Calculated properties

an added oxygen atom in amorphous NbN (in one cell, at the highest saddle of the easiest endless path, with nearby atoms Nb 2.16, Nb 2.19, Nb 2.23, N 2.42, Nb 2.51, Nb 2.62, Nb 2.70 Å away) was studied in DFT-r2SCAN (remark: a learned potential made the glass), where its imaginary wavenumber of O with the host held fixed, lowest of its three modes equals 161 cm^-1, its O local vibrational mode (LVM) frequency (middle of three, fixed host) equals 439 cm^-1 and its highest of the three O vibrational frequencies with host atoms fixed equals 516 cm^-1.